Formula	Space group	System	Method	Remark	Result
Sc2N (scandium nitride)	P6_3mc, No. 186	+2.4% biaxial strain in the (11-20) plane	PBEsol	-	density of states N(E) averaged over approximately EF ± 0.2 eV 0.885 states/eV per atom; strain-induced change in total energy 12.43 meV per atom; direction-averaged in-plane stress σip (positive for tension) 5.015 GPa
intermetallic Sc3Li2Zn	P4/mmm, No. 123	-	MS-PBEl	-	density of states N(E) averaged over approximately EF ± 0.2 eV 1.119 states/eV per atom
intermetallic MoCr7	I4/mmm, No. 139	+1% biaxial strain in the (001) plane	SCAN	-	density of states N(E) averaged over approximately EF ± 0.2 eV 0.619 states/eV per atom
intermetallic Ti3Mo3RhCu	R3, No. 146	-	r2SCAN+SOC	-	density of states N(E) averaged over approximately EF ± 0.2 eV 0.761 states/eV per atom
V4Ir	C2/m	-	r²SCAN	-	density of states N(E) averaged over approximately EF ± 0.2 eV 0.652 states/eV per atom
CaZnO2 (calcium zinc oxide)	P4/mmm, No. 123	-	r2SCAN+rVV10	-	density of states N(E) averaged over approximately EF ± 0.2 eV 0.045 states/eV per atom
intermetallic V2MoFe	Fm-3m, No. 225	on the lattice of V2CrFe	r2SCAN+SOC	-	density of states N(E) averaged over approximately EF ± 0.2 eV 0.380 states/eV per atom; largest local magnetic moment (spin contribution) 0.008 μB
WTi5N3 (tungsten titanium nitride)	P3m1, No. 156	on the lattice of WMo5N3	HSE06	-	density of states N(E) averaged over approximately EF ± 0.2 eV 0.570 states/eV per atom
PdCuZn2	P4/mmm	-	rMS-RPBEl	-	density of states N(E) averaged over approximately EF ± 0.2 eV 0.358 states/eV per atom; Fermi velocity averaged over the Fermi surface 8.064 10⁵ m/s
TlIrTe2 (thallium iridium telluride)	P-3m1, No. 164	on the lattice of KIrTe2	HSE06	-	density of states N(E) averaged over approximately EF ± 0.2 eV 0.134 states/eV per atom
L12 CrPd3	Pm-3m	-	HSE06	not the ground state	density of states N(E) averaged over approximately EF ± 0.2 eV 0.913 states/eV per atom; near-EF spin polarization 69.87 %; largest local magnetic moment (spin contribution) 3.812 μB
intermetallic TiHf2Ga	P4/mmm, No. 123	on the lattice of TiNb2Ga	HSE06	-	density of states N(E) averaged over approximately EF ± 0.2 eV 0.828 states/eV per atom
intermetallic Ba2Pd3Ga	Pmm2, No. 25	on the lattice of Ba2Au3Ga	PBEsol	-	density of states N(E) averaged over approximately EF ± 0.2 eV 0.457 states/eV per atom
intermetallic RuCuGa2	Fm-3m, No. 225	-	PBEsol	-	density of states N(E) averaged over approximately EF ± 0.2 eV 0.475 states/eV per atom; Fermi velocity averaged over the Fermi surface 6.319 10⁵ m/s; GH 25.50 GPa; isotropic Young's modulus in the Voigt–Reuss–Hill (VRH) scheme 72.97 GPa; elastic stiffness c11 178.3 GPa; elastic stiffness c12 175.1 GPa
molybdenum triboride	R-3m, No. 166	+2.4% biaxial strain in the (0001) plane, other dimensions held	HSE06	-	density of states N(E) averaged over approximately EF ± 0.2 eV 0.100 states/eV per atom; strain-induced change in total energy 23.18 meV per atom; direction-averaged in-plane stress σip (positive for tension) 16.34 GPa
Sc2HfRu3Si3 (scandium hafnium ruthenium silicide)	Amm2, No. 38	-	LAK	-	density of states N(E) averaged over approximately EF ± 0.2 eV 0.324 states/eV per atom
intermetallic Sr2Pd2Ag	Immm, No. 71	+0.75% shear strain between [010] and [100]	TPSS	-	density of states N(E) averaged over approximately EF ± 0.2 eV 0.337 states/eV per atom
intermetallic SrHg2Ga2	I4/mmm, No. 139	-	PBEsol	-	density of states N(E) averaged over approximately EF ± 0.2 eV 0.372 states/eV per atom
intermetallic Sc3NiCu2	P4/mmm, No. 123	-	r2SCAN+rVV10	-	density of states N(E) averaged over approximately EF ± 0.2 eV 0.662 states/eV per atom
NiRhF6 (nickel rhodium fluoride)	R-3, No. 148	+2.4% biaxial strain in the (0001) plane, other dimensions held	LDA	-	density of states N(E) averaged over approximately EF ± 0.2 eV 0.797 states/eV per atom; near-EF spin polarization -53.61 %; largest local magnetic moment (spin contribution) 1.654 μB
LiO8 (lithium oxide)	C2, No. 5	-1.6% biaxial strain in the (001) plane	OFR2	-	density of states N(E) averaged over approximately EF ± 0.2 eV 0.266 states/eV per atom
LaCo2B2	I4/mmm	-	HSE06	-	density of states N(E) averaged over approximately EF ± 0.2 eV 0.308 states/eV per atom
intermetallic TaNiAl	Imma, No. 74	-	HSEsol	-	density of states N(E) averaged over approximately EF ± 0.2 eV 0.585 states/eV per atom
intermetallic Nb4Cu3	P6/mmm, No. 191	-	r2SCAN+rVV10	-	density of states N(E) averaged over approximately EF ± 0.2 eV 0.859 states/eV per atom
YMoC2 (yttrium molybdenum carbide)	P6_3/mmc, No. 194	-	SG4	-	density of states N(E) averaged over approximately EF ± 0.2 eV 0.403 states/eV per atom
KCsAl2Si2 (potassium cesium aluminum silicide)	P4mm, No. 99	-	HSE06	-	density of states N(E) averaged over approximately EF ± 0.2 eV 0.078 states/eV per atom
Ga5PSb4	R3m, No. 160	-	MS-PBEl	-	density of states N(E) averaged over approximately EF ± 0.2 eV 0.033 states/eV per atom
Ta3Mo5	P4/mmm	-	LDA (VWN)	-	density of states N(E) averaged over approximately EF ± 0.2 eV 0.480 states/eV per atom
intermetallic SrCd4	I4/mmm, No. 139	-	rev-vdW-DF2	-	density of states N(E) averaged over approximately EF ± 0.2 eV 0.524 states/eV per atom
intermetallic YZrLi2	Fm-3m, No. 225	on the lattice of YZrZn2	HSE06	-	density of states N(E) averaged over approximately EF ± 0.2 eV 0.975 states/eV per atom
LaFe2Ge2 (lanthanum iron germanide)	I4/mmm, No. 139	+0.8% uniaxial strain along [100]	HSE06	-	density of states N(E) averaged over approximately EF ± 0.2 eV 0.321 states/eV per atom; strain-induced change in total energy 0.780 meV per atom; uniaxial tensile stress (negative in compression) 1.843 GPa
cadmium nitride	P-3m1, No. 164	on the lattice of Ca3N2	r²SCAN	-	density of states N(E) averaged over approximately EF ± 0.2 eV 0.097 states/eV per atom